Calculated properties

1. Hf3As [C2/c], (101) surface: r2SCAN vacuum work function 3.5 eV